DFT results

* amorphous BN with sp² bonding, reaction B-N + NH3 → B-NH2 + H-N of one molecule with one B-N bond, precursor complex for attack at the B of one BN3 unit, on a typical 1.46 Å bond whose leaving N is shared by 3 B at 106° and 128° to it: r2SCAN+rVV10 (remark: the glass is a bond-switching model; other bonds change too; the molecule is no longer intact at the start) distance from the attacked B to the leaving N 3.62 Å, distance from the attacked B to the molecule's N 1.54 Å, distance from the molecule's N to the transferred H 1.02 Å, distance from the leaving N to the transferred H 2.96 Å
* Si28B24N54C8H10 model of amorphous SiBCN with 8 at.% hydrogen, reaction B-N + NH3 → B-NH2 + H-N of one molecule with one B-N bond, at one 1.44 Å bond picked as typical, with the attacked B bonded to 2 N and 1 C, and the leaving N to 2 B and 1 Si at angles of 98° and 129° to the bond, with the molecule beside it, before it reacts: r2SCAN+rVV10 (remark: the glass is a bond-switching model) distance from the attacked B to the leaving N 1.53 Å, distance from the attacked B to the molecule's N 1.58 Å, distance from the molecule's N to the transferred H 1.02 Å, distance from the leaving N to the transferred H 2.43 Å